Relaxed structures from a DFT study of P at the coincidence interface of Cu(111) with Ta-terminated rock-salt TaN(111)

They can include metastable forms and reference structures, such as a clean host or a free molecule. Learned potentials proposed many of the starting structures, and made any amorphous part.

A slab (Cu91N27PTa36), relaxed in r2SCAN with the first 31 atoms held:
155
Lattice="8.849 2.1896 0 -6.3207 6.5687 0 0 0 35.55" pbc="T T F"
N 3.069 7.155 13.028
N 7.215 2.768 13.059
N 2.068 4.055 13.083
N 5.17 4.877 13.058
N -0.067 6.263 13.091
N 1.239 1.227 13.166
N 4.241 1.917 13.184
N -0.879 3.367 13.219
N -2.952 5.534 13.167
Ta 1.726 5.855 14.301
Ta -3.363 7.284 14.332
Ta 0.859 2.966 14.448
Ta 3.802 3.659 14.387
Ta -1.238 5.134 14.439
Ta 4.595 6.515 14.43
Ta -0.328 8.025 14.405
Ta 2.549 8.716 14.428
Ta 6.714 4.328 14.551
Cu 2.815 2.217 16.544
Cu 1.881 4.418 16.527
Cu 0.386 6.465 16.525
Cu 2.893 6.743 16.546
Cu 5.226 2.514 16.648
Cu 4.375 4.782 16.629
Cu -4.516 6.466 16.57
Cu -1.986 6.762 16.557
Cu 0.352 1.827 16.685
Cu 7.64 2.165 16.657
Cu -0.539 4.129 16.67
Cu -2.955 4.54 16.66
Cu -2.065 2.259 17.023
P -4.312 6.366 4.703
Ta 0.257 0.244 6.376
Ta -3.936 4.6 6.379
Ta -1.835 2.428 6.464
Ta 3.195 0.942 6.585
Ta 1.053 3.112 6.62
Ta -1.036 5.285 6.617
Ta 6.124 1.632 6.722
Ta 3.997 3.845 6.722
Ta 1.868 5.991 6.77
N 5.805 3.453 7.731
N 3.717 5.65 7.781
N -4.471 6.218 7.814
N 1.597 7.852 7.776
N -0.257 1.848 7.86
N -2.354 4.031 7.86
N 2.558 2.45 8.018
N 0.445 4.622 8.006
N -1.642 6.815 8.016
Ta 4.46 2.155 9.024
Ta 2.337 4.338 9.027
Ta 0.236 6.523 9.031
Ta 7.286 2.8 9.2
Ta 5.213 4.956 9.199
Ta 3.088 7.168 9.198
Ta 1.281 1.201 9.267
Ta -0.837 3.393 9.298
Ta -2.941 5.593 9.27
N 3.163 0.915 10.255
N 1.057 3.078 10.324
N -1.073 5.293 10.325
N 3.833 3.703 10.5
N 1.742 5.87 10.534
N -0.351 8.04 10.503
N 6.727 4.338 10.696
N 4.628 6.516 10.674
N 2.496 8.73 10.68
Ta -4.468 6.22 11.726
Ta -0.269 1.846 11.76
Ta 2.537 2.349 11.762
Ta -2.358 4.01 11.757
Ta 0.366 4.544 11.781
Ta -1.751 6.794 11.764
Ta 5.442 3.105 11.863
Ta 3.373 5.327 11.916
Ta 1.249 7.523 11.919
Cu 1.718 5.877 18.648
Cu 1.74 1.471 18.729
Cu 4.215 1.508 18.721
Cu 3.031 3.708 18.653
Cu -0.813 5.836 18.663
Cu -3.314 5.913 18.728
Cu 4.268 5.977 18.725
Cu 0.359 8.036 18.74
Cu 2.941 8.102 18.667
Cu 0.535 3.622 18.752
Cu -0.809 1.455 18.881
Cu -2.034 3.729 18.882
Cu 5.47 3.712 18.863
Cu 2.982 5.149 20.749
Cu 0.478 0.76 20.835
Cu 2.985 0.77 20.818
Cu 4.228 2.948 20.828
Cu 1.742 2.952 20.802
Cu 0.456 5.149 20.76
Cu -4.606 5.168 20.791
Cu -2.074 5.176 20.839
Cu -0.826 7.324 20.798
Cu 1.718 7.336 20.756
Cu 6.764 2.941 20.859
Cu -0.789 2.961 20.862
Cu 5.5 5.165 20.854
Cu 1.715 4.417 22.846
Cu 0.455 6.605 22.847
Cu 2.98 6.599 22.841
Cu -2.075 2.224 22.899
Cu 0.461 2.221 22.891
Cu 2.977 2.221 22.89
Cu 5.502 2.219 22.888
Cu 8.044 2.214 22.876
Cu -3.342 4.421 22.887
Cu -0.807 4.424 22.882
Cu 4.234 4.413 22.875
Cu -4.598 6.598 22.889
Cu -2.076 6.611 22.893
Cu -0.813 1.491 24.947
Cu -2.077 3.688 24.947
Cu 0.452 3.687 24.936
Cu 2.972 3.688 24.936
Cu 5.502 3.687 24.945
Cu -0.81 5.88 24.938
Cu 1.714 5.875 24.918
Cu 4.24 5.876 24.933
Cu 0.45 8.063 24.935
Cu 2.98 8.058 24.936
Cu 1.714 1.492 24.952
Cu 4.241 1.499 24.954
Cu -3.339 5.876 24.953
Cu 0.448 0.755 27.001
Cu 2.976 0.759 27.009
Cu -0.815 2.948 26.997
Cu 1.71 2.949 26.999
Cu 6.766 2.949 26.997
Cu 4.236 2.952 27.002
Cu -4.609 5.137 27
Cu -2.076 5.141 27.002
Cu 0.45 5.14 26.991
Cu 2.974 5.14 26.991
Cu 5.503 5.141 26.997
Cu -0.815 7.33 27
Cu 1.711 7.327 26.991
Cu -2.081 2.218 29.038
Cu 0.447 2.216 29.04
Cu 2.974 2.218 29.045
Cu 5.503 2.219 29.04
Cu 8.031 2.216 29.038
Cu -3.344 4.408 29.041
Cu -0.814 4.407 29.039
Cu 1.711 4.407 29.037
Cu 4.239 4.409 29.039
Cu -4.609 6.595 29.045
Cu -2.079 6.598 29.045
Cu 0.449 6.596 29.037
Cu 2.975 6.596 29.037

A slab (Cu90N27PTa36), relaxed in r2SCAN with the first 31 atoms held:
154
Lattice="8.849 2.1896 0 -6.3207 6.5687 0 0 0 35.55" pbc="T T F"
N 3.069 7.155 13.028
N 7.215 2.768 13.059
N 2.068 4.055 13.083
N 5.17 4.877 13.058
N -0.067 6.263 13.091
N 1.239 1.227 13.166
N 4.241 1.917 13.184
N -0.879 3.367 13.219
N -2.952 5.534 13.167
Ta 1.726 5.855 14.301
Ta -3.363 7.284 14.332
Ta 0.859 2.966 14.448
Ta 3.802 3.659 14.387
Ta -1.238 5.134 14.439
Ta 4.595 6.515 14.43
Ta -0.328 8.025 14.405
Ta 2.549 8.716 14.428
Ta 6.714 4.328 14.551
Cu 2.815 2.217 16.544
Cu 1.881 4.418 16.527
Cu 0.386 6.465 16.525
Cu 2.893 6.743 16.546
Cu 5.226 2.514 16.648
Cu 4.375 4.782 16.629
Cu -4.516 6.466 16.57
Cu -1.986 6.762 16.557
Cu 0.352 1.827 16.685
Cu 7.64 2.165 16.657
Cu -0.539 4.129 16.67
Cu -2.955 4.54 16.66
Cu -2.065 2.259 17.023
Ta -1.972 2.307 6.515
Ta 0.163 0.094 6.562
Ta 3.098 0.855 6.596
Ta 5.985 1.533 6.603
Ta 0.989 3.021 6.597
Ta 3.887 3.721 6.606
Ta -4.098 4.517 6.563
Ta -1.142 5.233 6.598
Ta 1.826 5.958 6.771
N -0.331 1.806 7.837
N 5.633 3.294 7.778
N -2.409 3.967 7.844
N 0.339 4.53 7.946
N 3.696 5.442 7.87
N -4.488 6.205 7.857
N 1.382 7.846 7.859
N 2.627 2.466 7.966
N -1.629 6.893 7.967
Ta 2.208 4.315 8.974
Ta 0.204 6.405 8.977
Ta 3.051 7.138 9.142
Ta 1.235 1.206 9.243
Ta 4.443 2.146 9.249
Ta 7.238 2.853 9.247
Ta 5.262 4.907 9.248
Ta -0.884 3.35 9.286
Ta -2.943 5.559 9.254
N 3.083 0.849 10.247
N 1.027 3.055 10.321
N -1.098 5.265 10.319
N 3.734 3.795 10.463
N 1.743 5.875 10.495
N -0.266 7.944 10.476
N 4.605 6.54 10.613
N 2.518 8.71 10.623
N 6.736 4.346 10.799
Ta 5.392 3.071 11.745
Ta -4.461 6.226 11.73
Ta -0.267 1.835 11.767
Ta 2.562 2.367 11.755
Ta -2.372 4.015 11.764
Ta 0.362 4.545 11.761
Ta -1.739 6.815 11.754
Ta 3.385 5.315 11.922
Ta 1.241 7.537 11.934
Cu 1.717 5.874 18.645
Cu 1.739 1.469 18.73
Cu 4.213 1.505 18.72
Cu 3.029 3.705 18.651
Cu -0.814 5.834 18.661
Cu -3.316 5.913 18.73
Cu 4.264 5.975 18.726
Cu 0.358 8.031 18.74
Cu 2.94 8.098 18.664
Cu 0.535 3.621 18.752
Cu -0.81 1.451 18.878
Cu -2.035 3.728 18.88
Cu 5.468 3.708 18.86
Cu 0.476 0.755 20.832
Cu 2.984 0.767 20.823
Cu 1.742 2.95 20.802
Cu 4.225 2.945 20.825
Cu 0.457 5.149 20.764
Cu 2.977 5.145 20.751
Cu -4.609 5.165 20.792
Cu -2.073 5.173 20.837
Cu 5.497 5.163 20.849
Cu -0.827 7.318 20.798
Cu 1.718 7.329 20.758
Cu 6.762 2.935 20.852
Cu -0.789 2.958 20.857
Cu 2.981 6.592 22.849
Cu -2.077 2.219 22.886
Cu 0.461 2.216 22.884
Cu 2.978 2.219 22.893
Cu 5.501 2.213 22.88
Cu 8.043 2.207 22.871
Cu -3.343 4.417 22.88
Cu -0.804 4.419 22.878
Cu 1.712 4.411 22.856
Cu 4.232 4.41 22.87
Cu -4.602 6.594 22.89
Cu -2.075 6.603 22.895
Cu 0.456 6.601 22.856
Cu -0.809 1.478 24.93
Cu -2.075 3.682 24.93
Cu 0.445 3.672 24.944
Cu 2.968 3.679 24.941
Cu 5.497 3.675 24.928
Cu -0.807 5.871 24.943
Cu 1.715 5.867 24.933
Cu 4.248 5.863 24.942
Cu 2.979 8.045 24.939
Cu 0.448 8.062 24.942
Cu 1.716 1.486 24.951
Cu 4.242 1.486 24.955
Cu -3.343 5.865 24.953
Cu 0.463 0.738 26.992
Cu 2.978 0.752 27.006
Cu -0.83 2.932 26.99
Cu 1.694 2.939 27.009
Cu 4.221 2.938 26.992
Cu 6.768 2.961 26.988
Cu -4.597 5.116 27.01
Cu -2.073 5.15 26.993
Cu 0.446 5.123 27.001
Cu 2.986 5.133 27
Cu 5.521 5.123 26.989
Cu -0.807 7.338 27.009
Cu 1.707 7.329 27
Cu 2.958 2.212 29.04
Cu 1.729 4.4 29.034
Cu -4.6 6.571 29.039
Cu -2.069 6.604 29.039
Cu 0.441 6.576 29.034
Cu 2.968 6.604 29.034
P -2.078 2.209 29.057
Cu 0.424 2.195 29.056
Cu 5.505 2.24 29.054
Cu 8.015 2.225 29.054
Cu -3.317 4.384 29.055
Cu -0.816 4.379 29.055
Cu 4.26 4.409 29.054

A slab (Cu90N27PTa36), relaxed in r2SCAN with the first 31 atoms held:
154
Lattice="8.849 2.1896 0 -6.3207 6.5687 0 0 0 35.55" pbc="T T F"
N 3.069 7.155 13.028
N 7.215 2.768 13.059
N 2.068 4.055 13.083
N 5.17 4.877 13.058
N -0.067 6.263 13.091
N 1.239 1.227 13.166
N 4.241 1.917 13.184
N -0.879 3.367 13.219
N -2.952 5.534 13.167
Ta 1.726 5.855 14.301
Ta -3.363 7.284 14.332
Ta 0.859 2.966 14.448
Ta 3.802 3.659 14.387
Ta -1.238 5.134 14.439
Ta 4.595 6.515 14.43
Ta -0.328 8.025 14.405
Ta 2.549 8.716 14.428
Ta 6.714 4.328 14.551
Cu 2.815 2.217 16.544
Cu 1.881 4.418 16.527
Cu 0.386 6.465 16.525
Cu 2.893 6.743 16.546
Cu 5.226 2.514 16.648
Cu 4.375 4.782 16.629
Cu -4.516 6.466 16.57
Cu -1.986 6.762 16.557
Cu 0.352 1.827 16.685
Cu 7.64 2.165 16.657
Cu -0.539 4.129 16.67
Cu -2.955 4.54 16.66
Cu -2.065 2.259 17.023
P 5.601 3.247 4.763
Ta 5.92 1.5 6.54
Ta -2.007 2.286 6.465
Ta 3.846 3.669 6.544
Ta 0.18 0.067 6.609
Ta 3.043 0.811 6.628
Ta 0.96 2.986 6.617
Ta -4.128 4.534 6.607
Ta -1.186 5.212 6.619
Ta 1.793 5.932 6.794
N 5.594 3.264 7.797
N 1.309 7.854 7.849
N -0.366 1.795 7.854
N -2.432 3.945 7.872
N 3.697 5.378 7.872
N -4.507 6.186 7.922
N 2.622 2.452 7.983
N 0.312 4.512 7.953
N -1.651 6.889 7.988
Ta 2.186 4.298 8.969
Ta 0.185 6.392 8.975
Ta 2.994 7.091 9.082
Ta 1.218 1.244 9.261
Ta 4.436 2.141 9.277
Ta 7.213 2.843 9.259
Ta -0.896 3.344 9.302
Ta 5.251 4.885 9.265
Ta -2.911 5.554 9.284
N 3.06 0.84 10.258
N 1.018 3.062 10.343
N -1.092 5.259 10.341
N 3.717 3.788 10.47
N 1.737 5.871 10.486
N -0.274 7.934 10.488
N 4.575 6.562 10.569
N 2.538 8.684 10.579
N 6.737 4.345 10.811
Ta -4.462 6.223 11.741
Ta -0.269 1.814 11.764
Ta 2.56 2.361 11.76
Ta 5.388 3.073 11.751
Ta -2.392 4.013 11.761
Ta 0.364 4.548 11.765
Ta -1.748 6.811 11.758
Ta 3.389 5.319 11.919
Ta 1.245 7.541 11.934
Cu 1.722 5.878 18.647
Cu 1.745 1.472 18.728
Cu 4.219 1.509 18.72
Cu 3.035 3.708 18.652
Cu -0.809 5.838 18.662
Cu -3.311 5.915 18.728
Cu 4.272 5.977 18.726
Cu 0.364 8.036 18.742
Cu 2.945 8.102 18.665
Cu 0.539 3.623 18.752
Cu -0.805 1.455 18.879
Cu -2.03 3.731 18.88
Cu 5.474 3.712 18.863
Cu 2.987 5.15 20.749
Cu 0.484 0.762 20.832
Cu 2.991 0.772 20.818
Cu 4.233 2.949 20.828
Cu 1.746 2.954 20.801
Cu -4.6 5.168 20.79
Cu -2.068 5.178 20.838
Cu 0.461 5.151 20.76
Cu -0.819 7.327 20.798
Cu 1.725 7.338 20.756
Cu 6.771 2.944 20.86
Cu -0.785 2.963 20.862
Cu 5.507 5.166 20.855
Cu 1.722 4.42 22.846
Cu 0.464 6.611 22.847
Cu 2.99 6.602 22.841
Cu -2.068 2.228 22.908
Cu 0.465 2.225 22.89
Cu 2.983 2.225 22.887
Cu 5.511 2.226 22.887
Cu 8.054 2.22 22.877
Cu -3.332 4.423 22.886
Cu -0.801 4.429 22.882
Cu 4.244 4.415 22.876
Cu -4.59 6.601 22.884
Cu -2.067 6.617 22.889
Cu 1.721 1.494 24.944
Cu 4.25 1.505 24.947
Cu 0.455 3.688 24.932
Cu 2.98 3.689 24.934
Cu -3.327 5.878 24.945
Cu -0.801 5.886 24.935
Cu 1.724 5.879 24.915
Cu 4.256 5.874 24.931
Cu 0.461 8.075 24.933
Cu 2.993 8.06 24.933
Cu -0.805 1.496 24.956
Cu -2.067 3.69 24.957
Cu 5.514 3.691 24.956
Cu 0.452 0.762 26.998
Cu 2.987 0.763 26.993
Cu -0.824 2.942 27.031
Cu 1.717 2.954 26.984
Cu 4.253 2.96 26.999
Cu 6.778 2.977 27.033
Cu -4.596 5.137 26.985
Cu -2.064 5.138 26.998
Cu 0.463 5.141 26.98
Cu 2.987 5.147 26.98
Cu 5.534 5.133 27.033
Cu -0.8 7.337 26.986
Cu 1.719 7.332 26.98
Cu 0.484 2.22 29.006
Cu 2.992 2.222 29.039
Cu 5.501 2.203 29.007
Cu 8.057 2.199 29.006
Cu -3.343 4.436 29.007
Cu -0.79 4.435 29.006
Cu 1.715 4.412 29.032
Cu 4.226 4.412 29.007
Cu -4.6 6.605 29.039
Cu -2.07 6.597 29.038
Cu 0.465 6.609 29.032
Cu 2.992 6.593 29.032

A slab (Cu91N27PTa36), relaxed in r2SCAN with the first 31 atoms held:
155
Lattice="8.849 2.1896 0 -6.3207 6.5687 0 0 0 35.55" pbc="T T F"
N 3.069 7.155 13.028
N 7.215 2.768 13.059
N 2.068 4.055 13.083
N 5.17 4.877 13.058
N -0.067 6.263 13.091
N 1.239 1.227 13.166
N 4.241 1.917 13.184
N -0.879 3.367 13.219
N -2.952 5.534 13.167
Ta 1.726 5.855 14.301
Ta -3.363 7.284 14.332
Ta 0.859 2.966 14.448
Ta 3.802 3.659 14.387
Ta -1.238 5.134 14.439
Ta 4.595 6.515 14.43
Ta -0.328 8.025 14.405
Ta 2.549 8.716 14.428
Ta 6.714 4.328 14.551
Cu 2.815 2.217 16.544
Cu 1.881 4.418 16.527
Cu 0.386 6.465 16.525
Cu 2.893 6.743 16.546
Cu 5.226 2.514 16.648
Cu 4.375 4.782 16.629
Cu -4.516 6.466 16.57
Cu -1.986 6.762 16.557
Cu 0.352 1.827 16.685
Cu 7.64 2.165 16.657
Cu -0.539 4.129 16.67
Cu -2.955 4.54 16.66
Cu -2.065 2.259 17.023
P -0.798 3.438 4.765
Ta -2.108 2.24 6.465
Ta 0.934 3.014 6.525
Ta -1.197 5.222 6.532
Ta 3.02 0.823 6.62
Ta 5.887 1.505 6.573
Ta 3.82 3.687 6.597
Ta -4.213 4.477 6.642
Ta 0.084 0.022 6.719
Ta 1.742 5.905 6.82
N -0.442 1.844 7.747
N 5.518 3.211 7.849
N -2.448 3.934 7.803
N 0.28 4.51 7.886
N 3.654 5.351 7.937
N -4.46 6.14 7.931
N 1.216 7.809 7.897
N 2.651 2.446 7.972
N -1.667 6.918 7.976
Ta 2.126 4.28 8.99
Ta 0.154 6.353 9.003
Ta 1.177 1.239 9.122
Ta 2.969 7.099 9.069
Ta 7.228 2.858 9.241
Ta 4.386 2.101 9.319
Ta -0.903 3.34 9.265
Ta 5.254 4.891 9.263
Ta -2.884 5.519 9.265
N 2.987 0.808 10.242
N 1 3.01 10.334
N -1.096 5.236 10.372
N 3.713 3.804 10.463
N 1.739 5.877 10.505
N -0.255 7.947 10.492
N 4.568 6.577 10.553
N 2.555 8.712 10.566
N 6.74 4.335 10.803
Ta 5.375 3.072 11.745
Ta -1.754 6.818 11.749
Ta -0.27 1.834 11.775
Ta 2.571 2.356 11.757
Ta -2.399 4.008 11.761
Ta 0.363 4.525 11.76
Ta -4.452 6.234 11.752
Ta 3.387 5.32 11.926
Ta 1.248 7.538 11.952
Cu 1.718 5.873 18.647
Cu 1.741 1.468 18.729
Cu 4.215 1.506 18.72
Cu 3.032 3.705 18.651
Cu -0.813 5.834 18.662
Cu -3.314 5.911 18.729
Cu 4.269 5.974 18.725
Cu 0.359 8.032 18.739
Cu 2.942 8.098 18.665
Cu 0.536 3.618 18.751
Cu -0.809 1.45 18.879
Cu -2.033 3.727 18.881
Cu 5.471 3.708 18.862
Cu 2.982 5.145 20.748
Cu 0.478 0.755 20.833
Cu 2.986 0.766 20.819
Cu 1.743 2.948 20.801
Cu 4.228 2.944 20.827
Cu 0.456 5.145 20.759
Cu -4.606 5.163 20.791
Cu -2.073 5.172 20.839
Cu -0.825 7.32 20.797
Cu 1.718 7.332 20.754
Cu 6.765 2.937 20.858
Cu -0.789 2.956 20.861
Cu 5.5 5.161 20.854
Cu 1.715 4.412 22.845
Cu 0.455 6.6 22.846
Cu 2.981 6.594 22.84
Cu -2.075 2.219 22.899
Cu 0.461 2.216 22.889
Cu 2.977 2.216 22.89
Cu 5.502 2.214 22.886
Cu 8.045 2.209 22.875
Cu -3.341 4.416 22.887
Cu -0.807 4.418 22.881
Cu 4.234 4.408 22.874
Cu -4.598 6.593 22.887
Cu -2.075 6.606 22.893
Cu -0.812 1.485 24.945
Cu -2.076 3.683 24.946
Cu 0.452 3.681 24.934
Cu 2.973 3.682 24.936
Cu 5.502 3.68 24.944
Cu -0.809 5.874 24.937
Cu 1.715 5.869 24.918
Cu 4.24 5.87 24.933
Cu 0.45 8.057 24.934
Cu 2.981 8.051 24.935
Cu 1.715 1.486 24.951
Cu 4.241 1.493 24.953
Cu -3.339 5.87 24.952
Cu 0.449 0.748 27
Cu 2.976 0.752 27.007
Cu -0.815 2.942 26.996
Cu 1.71 2.942 26.998
Cu 4.236 2.945 27.001
Cu 6.766 2.943 26.996
Cu -4.608 5.13 26.999
Cu -2.076 5.134 27.001
Cu 0.45 5.133 26.99
Cu 2.974 5.133 26.99
Cu 5.503 5.134 26.997
Cu -0.814 7.323 26.999
Cu 1.712 7.32 26.99
Cu -2.081 2.211 29.037
Cu 0.447 2.209 29.039
Cu 2.975 2.21 29.044
Cu 5.504 2.212 29.039
Cu 8.032 2.209 29.037
Cu -3.343 4.401 29.04
Cu -0.814 4.4 29.038
Cu 1.712 4.4 29.036
Cu 4.239 4.402 29.038
Cu -4.609 6.588 29.044
Cu -2.078 6.59 29.044
Cu 0.449 6.589 29.036
Cu 2.975 6.589 29.036

A slab (Cu91N27PTa36), relaxed in r2SCAN with the first 31 atoms held:
155
Lattice="8.849 2.1896 0 -6.3207 6.5687 0 0 0 35.55" pbc="T T F"
N 3.069 7.155 13.028
N 7.215 2.768 13.059
N 2.068 4.055 13.083
N 5.17 4.877 13.058
N -0.067 6.263 13.091
N 1.239 1.227 13.166
N 4.241 1.917 13.184
N -0.879 3.367 13.219
N -2.952 5.534 13.167
Ta 1.726 5.855 14.301
Ta -3.363 7.284 14.332
Ta 0.859 2.966 14.448
Ta 3.802 3.659 14.387
Ta -1.238 5.134 14.439
Ta 4.595 6.515 14.43
Ta -0.328 8.025 14.405
Ta 2.549 8.716 14.428
Ta 6.714 4.328 14.551
Cu 2.815 2.217 16.544
Cu 1.881 4.418 16.527
Cu 0.386 6.465 16.525
Cu 2.893 6.743 16.546
Cu 5.226 2.514 16.648
Cu 4.375 4.782 16.629
Cu -4.516 6.466 16.57
Cu -1.986 6.762 16.557
Cu 0.352 1.827 16.685
Cu 7.64 2.165 16.657
Cu -0.539 4.129 16.67
Cu -2.955 4.54 16.66
Cu -2.065 2.259 17.023
P 5.599 3.246 4.763
Ta 5.918 1.5 6.539
Ta -2.009 2.286 6.465
Ta 3.845 3.67 6.544
Ta 0.179 0.066 6.61
Ta 3.041 0.811 6.628
Ta 0.959 2.986 6.617
Ta -4.129 4.534 6.608
Ta -1.187 5.212 6.619
Ta 1.791 5.931 6.794
N 5.593 3.264 7.797
N 1.307 7.854 7.849
N -0.368 1.796 7.853
N -2.433 3.945 7.872
N 3.696 5.377 7.873
N -4.508 6.185 7.923
N 2.621 2.452 7.982
N 0.311 4.512 7.953
N -1.652 6.889 7.988
Ta 2.184 4.298 8.969
Ta 0.184 6.392 8.975
Ta 2.992 7.091 9.081
Ta 1.216 1.245 9.26
Ta 4.435 2.14 9.277
Ta 7.213 2.843 9.259
Ta -0.897 3.344 9.302
Ta 5.25 4.884 9.266
Ta -2.91 5.554 9.285
N 3.058 0.84 10.258
N 1.017 3.062 10.343
N -1.093 5.259 10.342
N 3.717 3.789 10.47
N 1.737 5.871 10.486
N -0.274 7.934 10.489
N 4.575 6.562 10.567
N 2.538 8.684 10.578
N 6.738 4.344 10.811
Ta -4.462 6.223 11.741
Ta -0.269 1.814 11.764
Ta 2.56 2.361 11.76
Ta 5.388 3.074 11.751
Ta -2.393 4.013 11.761
Ta 0.364 4.547 11.765
Ta -1.749 6.812 11.758
Ta 3.389 5.319 11.919
Ta 1.245 7.541 11.934
Cu 1.716 5.868 18.646
Cu 1.74 1.462 18.728
Cu 4.213 1.5 18.72
Cu 3.029 3.7 18.652
Cu -0.816 5.828 18.661
Cu -3.317 5.905 18.73
Cu 4.266 5.968 18.727
Cu 0.357 8.026 18.738
Cu 2.939 8.092 18.666
Cu 0.533 3.611 18.75
Cu -0.812 1.444 18.878
Cu -2.036 3.721 18.883
Cu 5.469 3.703 18.862
Cu 2.978 5.135 20.748
Cu 0.474 0.746 20.833
Cu 2.982 0.757 20.819
Cu 1.739 2.938 20.801
Cu 4.224 2.935 20.827
Cu 0.452 5.135 20.759
Cu -4.61 5.154 20.792
Cu -2.077 5.162 20.84
Cu -0.829 7.31 20.796
Cu 1.714 7.321 20.755
Cu -0.792 2.946 20.861
Cu 6.761 2.927 20.857
Cu 5.497 5.152 20.855
Cu 1.71 4.398 22.845
Cu 0.45 6.587 22.846
Cu 2.975 6.581 22.84
Cu -2.08 2.205 22.899
Cu 0.456 2.203 22.889
Cu 2.972 2.203 22.89
Cu 5.497 2.201 22.886
Cu 8.04 2.196 22.874
Cu -3.347 4.403 22.888
Cu -0.812 4.405 22.882
Cu 4.229 4.395 22.875
Cu -4.603 6.58 22.887
Cu -2.08 6.593 22.893
Cu -0.818 1.469 24.945
Cu -2.083 3.666 24.947
Cu 0.446 3.664 24.935
Cu 2.966 3.665 24.936
Cu 5.496 3.664 24.945
Cu -0.815 5.858 24.938
Cu 1.708 5.853 24.918
Cu 4.234 5.854 24.933
Cu 0.444 8.041 24.933
Cu 2.974 8.035 24.935
Cu 1.708 1.47 24.951
Cu 4.235 1.477 24.953
Cu -3.345 5.854 24.952
Cu 0.441 0.73 27
Cu 2.969 0.734 27.008
Cu -0.822 2.923 26.996
Cu 1.703 2.924 26.998
Cu 4.229 2.926 27.001
Cu 6.759 2.924 26.996
Cu -4.616 5.112 26.999
Cu -2.084 5.116 27.002
Cu 0.443 5.114 26.991
Cu 2.966 5.115 26.991
Cu 5.496 5.116 26.997
Cu -0.822 7.305 26.999
Cu 1.704 7.302 26.99
Cu -2.089 2.191 29.037
Cu 0.439 2.188 29.039
Cu 2.967 2.19 29.044
Cu 5.496 2.192 29.04
Cu 8.024 2.189 29.037
Cu -3.351 4.38 29.04
Cu -0.822 4.38 29.038
Cu 1.704 4.38 29.036
Cu 4.231 4.381 29.039
Cu -4.617 6.568 29.044
Cu -2.086 6.57 29.044
Cu 0.441 6.569 29.037
Cu 2.967 6.568 29.036
